First-principles data

hafnon (HfSiO4), Y_Hf–F_O complex, charge +1, spin 1/2, about Cs symmetry, nucleus: O with 1 Si at 1.60 Å and 2 Hf at 2.14 to 2.30 Å, 2.66 Å from the atom with the most spin, mean of 2 alike / DFT-HSE06 / ¹⁷O A_iso: -3.41 MHz / electron–nuclear dipolar coupling constant T for ¹⁷O (A∥ = A_iso + 2T): -10.5 MHz / spin density integrated over the atom's Voronoi cell: 0.059 electrons / s-orbital spin population in the atom's PAW sphere: 0.001 electrons / site-projected net spin of p character (PAW sphere): 0.053 electrons
reaction Mo(PhMe)2* → Mo(cyclo[C(CH2)CHCHCHCHCH])(PhMe)* + H* on Mo(110) precovered with 9.1 O per nm², A = 1.75 nm² / rev-vdW-DF2 (remark: this method missed its lab check on clean surfaces' barriers; the barrier may be too high, as the path starts above the reactants' lowest state; the layer rearranges into a higher form than its reference, and a lower one may exist; any barrier to entering the layer is left out) / energy of the activated complex relative to the reactant in the gas phase: -0.49 eV
Ca-doped InAs (F-43m, 2.8×10²⁰ cm⁻³, 1.56% of In sites substituted), periodic neutral dopants, pristine r2SCAN+rVV10 cell / DFT-r2SCAN (remark: not checked against measurements) / direction-averaged linear strain of the lattice at zero stress: 0.115 % / dopant lattice expansion coefficient β = (Δa/a)/N: 4.12 Å^3 / calculated lattice-strain contribution to the doping-induced band gap change: -0.019 eV
bare, unpassivated (10-10) AlN, C atom (bonded to 3 C and Ru; one of 2 alike) of intact adsorbed Ru(EtCp)2, coverage = 0.59/nm2 / r2SCAN ΔSCF on r2SCAN+rVV10 geometries (remark: its lab check passed, but had no case like this; partly dissociated, with a bond stretched by over 18%) / C 1s core-level binding energy (CLBE, from the surface's pre-adsorption vacuum level, aligned to one measured peak): 289.55 eV
hydroxyl-terminated α-Al2O3(0001) at a bridging OH coverage of 15.3 nm⁻², Cl atom (bonded to Al; accepting an H bond from O; Cl-Al 2.15 Å; one of 2 alike) of intact adsorbed Al2Cl6, coverage = 0.73/nm2 / r2SCAN ΔSCF on r2SCAN+rVV10 geometries (remark: not checked against measurements; partly dissociated, with a bond stretched by over 18%) / ΔBE(Cl 2p3/2) vs. Cl bonded to Al in Al2Cl6(g): -3.41 eV / initial-state term of ΔEB(Cl 2p3/2) relative to Cl attached to Al in Al2Cl6 gas: -2.48 eV / final-state relaxation contribution to the Cl 2p3/2 chemical shift from chlorine bonded to aluminum in the free Al2Cl6 molecule: -0.93 eV
clean InN(0001) surface with indium adatoms in a (2×2) arrangement, reaction PH3(g) → PH2* + H* (dissociative adsorption; PH2 goes to the In rest atom and H to the In adatom) at an adatom and the nearest rest atom (bare In and bare In), surface supercell of 1.30 nm² / rev-vdW-DF2//r2SCAN+rVV10 (remark: r2SCAN+rVV10 missed its lab check on barriers; its electronic state is in doubt) / transition state energy with respect to the isolated reactants: -0.11 eV / barrier for the reverse reaction: 0.99 eV
reaction Ru(CH2CHCHCH2)(PhEt)* → Ru(PhEt)* + CH2CHCHCH2* on Ru(0001) precovered with 7.5 CO per nm², 1.59 nm² cell, PhEt: ethylbenzene / harmonic transition-state theory on rev-vdW-DF2 (remark: this method missed its lab check on clean surfaces' barriers; a lower path may have been missed; only an estimate, as no saddle converged; may be too fast, as any rise to the separated fragments isn't counted) / log10 of the reactive sticking coefficient at 300 °C, neglecting site blocking by the layer: -1.0
TeO2 in non-crystalline form, reaction Te-O + H2O → Te-OH + H-O of one molecule with one Te-O bond, for one representative 2.13 Å Te–O bond, attacked Te coordinated by 4 O, leaving O by 2 Te, Te–O–Te angle 132° / r2SCAN on r2SCAN+rVV10 geometries (remark: barely checked against measurements; a learned potential made the glass; probably about 0.2 eV too low, to judge by coupled cluster on molecules) / saddle-point energy (isolated molecule + pristine glass taken as zero): 1.28 eV
SiO2 on Si3N4, Si atom (bonded to 3 N at 1.72 to 1.75 Å and 1 Se at 2.29 Å; bonded to the added Se; 6.0 Å into the amorphous Si3N4 from the other interface) at an N dangling bond (backed by two Si) with Se in place of the N (charge +1; spin moment 1 μB; 5.5 Å into the amorphous Si3N4 from the interface) in a stack / HSE06 ΔSCF (remark: atoms' shifts narrowly missed their lab check; one small model of the interface; the mean of any spin-split line; the frozen core made Si's shifts 12% too large in test molecules) / Si 2p BE shift vs. the same atom without the defect: 0.49 eV
CH3CH(CH3)NCCH3* → CH3C(CH3)NCCH3* + H* on θ-CuAl2(101) (Al/Cu-terminated) / RPBE//rev-vdW-DF2 (remark: not checked against measurements) / reaction energy relative to isolated adsorbed species, without coadsorbate interactions: 0.77 eV
gaseous SiCl(NMe2), name: chloro(dimethylamido)silicon / G0W0@ωB97X-D3(BJ)//ωB97X-D3(BJ) (remark: not checked against measurements) / binding energy of occupied level 12 counted down from the HOMO, degenerate levels counted once: 21.3 eV / binding energy of occupied level 13 counted down from the HOMO, degenerate levels counted once: 23.5 eV / binding energy of occupied level 14 counted down from the HOMO, degenerate levels counted once: 24.7 eV / binding energy of occupied level 15 counted down from the HOMO, degenerate levels counted once: 28.3 eV
the reaction SiH3N(CH3)2* → N(CH3)2* + SiH3* on Co/Si-terminated CoSi(100) precovered with 1.3 iPr-amd per nm², 1.56 nm² cell, iPr-amd: N,N'-diisopropylacetamidinate / harmonic transition-state theory on rev-vdW-DF2 (remark: this method missed its lab check on clean surfaces' barriers; it may split as it lands; the program warned about an electronic state; only an estimate, as no saddle converged; may be too fast, as any rise to the separated fragments isn't counted) / log₁₀ of the forward rate constant kf (s⁻¹) at 200 °C: 1.7 / log₁₀ of the forward rate constant kf (s⁻¹) at 300 °C: 3.7 / log₁₀ of the forward rate constant kf (s⁻¹) at 400 °C: 5.1
zinc-blende InP [F-43m], P on In's site next to a vacancy of In, charge 0, spin 1/2, about Cs symmetry, nucleus: P with 4 P at 2.18 to 2.27 Å, part of the defect, 6.6 Å from the atom with the most spin / r2SCAN on HSE06 geometries (remark: a lower, rearranged state exists; the isotropic part lacks core polarization) / ³¹P Fermi contact hyperfine constant: -3.58 MHz / ³¹P anisotropic hyperfine coupling constant b (A∥ = a + 2b): 0.36 MHz
rearranged amorphous Si3N4 with NH2 and NH groups, one impact of a neutral 25 eV He atom, 0° off-normal, 0 K slab, initial line of flight 1.12 Å from N (z = 4.2 Å) and 0.41 Å from Si (z = 5.2 Å), depth z positive into the slab from the outermost host atom / r2SCAN molecular dynamics (remark: the pseudopotentials make the closest collision's repulsion too low; one trajectory, not a mean; a learned potential made the glass) / kinetic energy of the projectile at t = 11.7 fs: 22.68 eV / kinetic energy of the projectile at t = 13.7 fs: 18.41 eV / kinetic energy of the projectile at t = 17 fs: 9.17 eV / kinetic energy of the projectile at t = 21.9 fs: 13.83 eV / kinetic energy of the projectile at t = 31.2 fs: 13.02 eV / kinetic energy of the projectile at t = 44 fs: 13.08 eV
cubic Al3Sc [No. 221], potassium diffusing by the vacancy mechanism, Al-site species + V_Al pair, chemical-potential range cut off by elemental precipitation or spontaneous vacancies, stability against other compounds not imposed / DFT-r2SCAN (remark: this method missed its lab check; diffusion in real samples may be far faster) / diffusion activation energy at the equilibrium vacancy concentration under Al-rich conditions: 2.43 eV / diffusion activation energy at the equilibrium vacancy concentration under Sc-rich conditions: 1.77 eV
reaction TiF4* + Si* → TiF3* + SiF* on Si/Ti-terminated C54-TiSi2(131) (axes a < b < c) / rev-vdW-DF2 (remark: this method missed its lab check) / barrier height from the separately adsorbed reactants: 0.97 eV